DFT-PBE gives CsCl-type TmAu (Pm-3m) (remark: 4f moments left out) a net magnetic moment of 0.0 μB/atom.
DFT (r2SCAN) gives trigonal Ti$_{3}$PO$_{2}$ (P$\bar{3}$m1, No. 164) a largest atomic moment of 0.81 μB, a magnetisation of 0.00 T and a size of the spin polarisation at Fermi level of 0.0 %.
DFT-PBE predicts that tetragonal Sc$_{5}$Ni$_{4}$Sb$_{5}$ (I$\bar{4}$, No. 82) has a net magnetic moment of 0.0 μB/atom.
DFT (r2SCAN) gives cubic RbZnBr$_{3}$ (Pm$\bar{3}$m, No. 221) a formation energy of -1.4 eV/atom.
r2SCAN+rVV10 predicts that EuTe (P63/mmc) has a density of 6.61 g/cm³, an energy above competing phases of 73 meV/atom, a cohesive energy of 4.35 eV/atom and a states at Fermi level of 0.14 per eV per atom. As measured, EuTe (phase not stated) has a density of 6.48 g/cm³ (298 K, cubic crystals).
DFT-PBE predicts that double perovskite Ca$_{3}$WO$_{6}$ has a computed least direct gap of 3.41 eV.
hybrid DFT (HSE06) gives KTiCuAs2 (I-4m2) a computed least direct gap of 1.53 eV.
hybrid DFT (HSE06) predicts that monoclinic Cs$_{2}$SrPbSn$_{3}$ (P2$_{1}$/m, No. 11) has a computed least direct gap of 1.40 eV.
r2SCAN+U, Reuss's bound at 300 K gives trigonal K$_{2}$Fe$_{4}$O$_{7}$ (P$\bar{3}$1m, No. 162) a Reuss bulk modulus at 300 K by r2SCAN+U of 121 GPa.
DFT (r2SCAN) gives cubic Zn$_{3}$CrS$_{4}$ (P$\bar{4}$3m, No. 215) a computed band gap of 0.0 eV.
r2SCAN+U gives tetragonal CsFeO$_{2}$ (I$\bar{4}$2d, No. 122) a lead of parallel spins with both orders on one structure of -364.3 meV per magnetic atom, a change of the lead of parallel spins for each 1% more volume of 3.69 meV per magnetic atom, an excess volume of parallel spins over the opposed order of 1.31 % and a size of the moments with parallel spins over that in the opposed order of 1.04.
DFT-PBE gives rhombohedral Cr$_{2}$O$_{3}$ (R$\bar{3}$c, No. 167) a density of 5.19 g/cm³ and a cohesive energy of 5.50 eV/atom. Experimentally, it has a density of 5.22 g/cm³ (hexagonal, 298 K) and a cohesive energy of 2680.4 kJ/mol (298 K).